DFT results

According to transition-state theory on HSE06-D3(BJ)//r²SCAN+rVV10, the reaction [C4H9S]* + HfCl4 → Cl* + [C4H9S]HfCl3 at a full inhibitor layer of butanethiol (bound by BuSH + OH* → C4H9S* + H2O; 4.1 per nm²), less one molecule per cell, on amorphous MoO₃ surface bearing 4.1 OH groups per square nanometer, a model of the native oxide on Mo metal (1.46 nm² surface unit cell, gas-phase pressure of 10 Pa) (remark: not checked against measurements; no saddle was found; one patch of a glass that a learned potential made; the products lie above the transition state; with estimated vibrations) has a log10 of the net rate per site in s⁻¹ at 150 °C, for this reaction in the absence of competing ones of -5.5, a log10 of the net rate per site in s⁻¹ at 250 °C, for this reaction in the absence of competing ones of -1.6 and a log10 of the net rate per site in s⁻¹ at 350 °C, for this reaction in the absence of competing ones of -0.3. At the transition-state theory on optB88-vdW//r²SCAN+rVV10 level, the reaction [C5H7O2]* + Mo(C6H6)2 → [C5H7O2]Mo(C6H6)* + C6H6 at a full inhibitor layer of acetylacetone (enol) (bound by Hacac → C5H7O2* + ½ H2; 2.7 per nm²) on bare W(110) (1.48 nm² cell, gas at 10 Pa) (remark: not checked against measurements; a spectator ligand has slipped on or left its metal; a structure isn't fully relaxed; from a constrained structure, not a true saddle; with estimated vibrations) shows a log10 of the net rate per site in s⁻¹ at 150 °C, for this reaction in the absence of competing ones of -15.8, a log10 of the net rate per site in s⁻¹ at 250 °C, for this reaction in the absence of competing ones of -13.1 and a log10 of the net rate per site in s⁻¹ at 350 °C, for this reaction in the absence of competing ones of -11.2. At the transition-state theory on optB88-vdW//r²SCAN+rVV10 level, the reaction BuSH → C4H9S* + H* (by C-H scission; BuSH = butanethiol) on clean (111) facet of Pt (1.07 nm² surface unit cell, gas-phase pressure of 10 Pa) (remark: r2SCAN+rVV10 missed its lab check on sticking probabilities; assumes that the H is carried off; its electronic state is in doubt; with estimated vibrations) shows a log10 of the net rate per site in s⁻¹ at 150 °C, for this reaction in the absence of competing ones of 1.5, a log10 of the net rate per site in s⁻¹ at 250 °C, for this reaction in the absence of competing ones of 3.5, a log10 of the net rate per site in s⁻¹ at 350 °C, for this reaction in the absence of competing ones of 4.2 and a log10 of the net rate per site in s⁻¹ at 450 °C, for this reaction in the absence of competing ones of 3.9. According to transition-state theory on HSE06-D3(BJ)//r²SCAN+rVV10, the reaction O-H* + WF6 → O-WF5* + HF at a full inhibitor layer of bis(dimethylamino)dimethylsilane (bound by SiMe2(NMe2)2 + H* → SiC4H12N* + C2H7N; 2.1 per nm²) on a-SiO₂ with an OH site density of 4.1 sites/nm² (1.45 nm² surface unit cell, gas-phase pressure of 10 Pa) (remark: not checked against measurements; one patch of a glass that a learned potential made; the slab has a lower form; with estimated vibrations) has a log10 of the net rate per site in s⁻¹ at 250 °C, for this reaction in the absence of competing ones of -10.3, a log10 of the net rate per site in s⁻¹ at 400 °C, for this reaction in the absence of competing ones of -8.3 and a log10 of the net rate per site in s⁻¹ at 550 °C, for this reaction in the absence of competing ones of -7.0. According to transition-state theory on optB88-vdW//r²SCAN+rVV10, the reaction Mo(CO)6 → Mo(CO)5* + CO* at a full inhibitor layer of ethanethiol (bound by EtSH → C2H5S* + ½ H2; 5.9 per nm²), less one molecule per cell, on clean (110) facet of Mo (1.54 nm² surface unit cell, gas-phase pressure of 10 Pa) (remark: not checked against measurements; from a constrained structure, not a true saddle; the inhibitors move aside, over an unknown barrier; the top may be a constrained point on the way into the layer; with estimated vibrations) has a log10 of the net rate per site in s⁻¹ at 150 °C, for this reaction in the absence of competing ones of -13.4, a log10 of the net rate per site in s⁻¹ at 250 °C, for this reaction in the absence of competing ones of -11.2 and a log10 of the net rate per site in s⁻¹ at 350 °C, for this reaction in the absence of competing ones of -9.6. According to transition-state theory on optB88-vdW//r²SCAN+rVV10, the reaction O-[C6H11]* + Hf(NMe2)4 → O-Hf(NMe2)3* + [C6H11]NMe2 (Hf(NMe2)4 = tetrakis(dimethylamido)hafnium) at a full inhibitor layer of 3-hexyne (bound by hexyne + H* → C6H11*; 2.5 per nm²), less one molecule per cell, on a-HfO₂ with an OH site density of 6.7 sites/nm² (1.19 nm² surface unit cell, gas-phase pressure of 10 Pa) (remark: not checked against measurements; an unconfirmed saddle; one patch of a glass that a learned potential made; the separated products may be too high; with estimated vibrations) has a log10 of the net rate per site in s⁻¹ at 150 °C, for this reaction in the absence of competing ones of -7.3, a log10 of the net rate per site in s⁻¹ at 250 °C, for this reaction in the absence of competing ones of -7.2 and a log10 of the net rate per site in s⁻¹ at 350 °C, for this reaction in the absence of competing ones of -7.2. According to transition-state theory on HSE06-D3(BJ)//r²SCAN+rVV10, the reaction [C4H10O3P]* + Mo(CO)6 → [C4H10O3P]Mo(CO)5* + CO at a full inhibitor layer of butylphosphonic acid (bound by BuPO3H2 + OH* → PC4H10O3* + H2O; 5.4 per nm²), less one molecule per cell, on a-Al₂O₃ with an OH site density of 7.2 sites/nm² (1.11 nm² surface unit cell, gas-phase pressure of 10 Pa) (remark: not checked against measurements; no saddle was found; one patch of a glass that a learned potential made; the products lie above the transition state; the reference layer relaxed to a lower form; the slab has a lower form; with estimated vibrations) has a log10 of the net rate per site in s⁻¹ at 150 °C, for this reaction in the absence of competing ones of -15.2, a log10 of the net rate per site in s⁻¹ at 250 °C, for this reaction in the absence of competing ones of -12.3 and a log10 of the net rate per site in s⁻¹ at 350 °C, for this reaction in the absence of competing ones of -10.3. At the transition-state theory on optB88-vdW//r²SCAN+rVV10 level, the reaction [C5H7O2]* + Ru(dmpd)2 → dmpd* + [C5H7O2]Ru(dmpd) (Ru(dmpd)2 = bis(2,4-dimethylpentadienyl)ruthenium) at a full inhibitor layer of acetylacetone (enol) (bound by Hacac + NH2* → C5H7O2* + NH3; 3.4 per nm²) on amorphous Si₃N₄ with surface densities of 4.3 NH₂ and 4.3 NH per nm² (1.16 nm² surface unit cell, gas-phase pressure of 10 Pa) (remark: not checked against measurements; from a constrained structure, not a true saddle; its edge-sharing tetrahedra may be unusually reactive; one patch of a glass that a learned potential made; the final products' energy is unknown; the slab has a lower form; with estimated vibrations) shows a log10 of the net rate per site in s⁻¹ at 150 °C, for this reaction in the absence of competing ones of -84.6, a log10 of the net rate per site in s⁻¹ at 250 °C, for this reaction in the absence of competing ones of -68.9 and a log10 of the net rate per site in s⁻¹ at 350 °C, for this reaction in the absence of competing ones of -58.1. At the transition-state theory on optB88-vdW//r²SCAN+rVV10 level, the reaction Ru(chd)(CO)3 → Ru(chd)(CO)2* + CO* (Ru(chd)(CO)3 = tricarbonyl(1,3-cyclohexadiene)ruthenium) at a full inhibitor layer of butanal (bound by butanal → C4H7O* + ½ H2; 5.6 per nm²) on clean TiN(100) surface (1.78 nm² surface unit cell, gas-phase pressure of 10 Pa) (remark: not checked against measurements; a structure isn't fully relaxed; from a constrained structure, not a true saddle; its electronic state is in doubt; the final products' energy is unknown; with estimated vibrations) shows a log10 of the net rate per site in s⁻¹ at 150 °C, for this reaction in the absence of competing ones of -57.3, a log10 of the net rate per site in s⁻¹ at 250 °C, for this reaction in the absence of competing ones of -46.9 and a log10 of the net rate per site in s⁻¹ at 350 °C, for this reaction in the absence of competing ones of -39.8. According to transition-state theory on rev-vdW-DF2//r²SCAN+rVV10, the reaction Hf(NMe2)4 → Hf(NMe2)3* + NMe2* (Hf(NMe2)4 = tetrakis(dimethylamido)hafnium) at a full inhibitor layer of HCOOH (bound by HCOOH → CHO2* + ½ H2; 6.7 per nm²) on bare Cu(111) (1.48 nm² cell, gas at 10 Pa) (remark: not checked against measurements; a lower path may exist; the inhibitors move aside, over an unknown barrier; the product can fall back, so it assumes a further step that takes 1 s; with estimated vibrations) has a log10 of the net rate per site in s⁻¹ at 150 °C, for this reaction in the absence of competing ones of -7.4, a log10 of the net rate per site in s⁻¹ at 250 °C, for this reaction in the absence of competing ones of -9.5 and a log10 of the net rate per site in s⁻¹ at 350 °C, for this reaction in the absence of competing ones of -10.9. According to transition-state theory on optB88-vdW//r²SCAN+rVV10, the reaction [C5H14NSi]* + Hf(OtBu)4 → OtBu* + [C5H14NSi]Hf(OtBu)3* (Hf(OtBu)4 = tetrakis(tert-butoxo)hafnium) at a full inhibitor layer of (dimethylamino)trimethylsilane (bound by SiMe3(NMe2) → SiC5H14N* + ½ H2; 1.9 per nm²) on clean (0001) facet of Ru (1.57 nm² surface unit cell, gas-phase pressure of 10 Pa) (remark: not checked against measurements; a structure isn't fully relaxed; from a constrained structure, not a true saddle; the final products' energy is unknown; with estimated vibrations) has a log10 of the net rate per site in s⁻¹ at 150 °C, for this reaction in the absence of competing ones of -24.8, a log10 of the net rate per site in s⁻¹ at 250 °C, for this reaction in the absence of competing ones of -21.1 and a log10 of the net rate per site in s⁻¹ at 350 °C, for this reaction in the absence of competing ones of -18.5. At the transition-state theory on rev-vdW-DF2//r²SCAN+rVV10 level, the reaction O-H* + Ru(PhEt)(Et-chd) → O-Ru(Et-chd)(PhEt·H)* (Ru(PhEt)(Et-chd) = (1-ethyl-1,4-cyclohexadiene)(ethylbenzene)ruthenium) on Cu₂O(100) model of the Cu native oxide, with 5.6 bridging OH sites per nm² (1.43 nm² surface unit cell, gas-phase pressure of 10 Pa) (remark: this method missed its lab check on sticking probabilities; a lower path may exist; crowded by its periodic images; the product can fall back, so it assumes a further step that takes 1 s; with estimated vibrations) shows a log10 of the net rate per site in s⁻¹ at 150 °C, for this reaction in the absence of competing ones of -17.9, a log10 of the net rate per site in s⁻¹ at 250 °C, for this reaction in the absence of competing ones of -17.5, a log10 of the net rate per site in s⁻¹ at 350 °C, for this reaction in the absence of competing ones of -17.2 and a log10 of the net rate per site in s⁻¹ at 450 °C, for this reaction in the absence of competing ones of -17.0.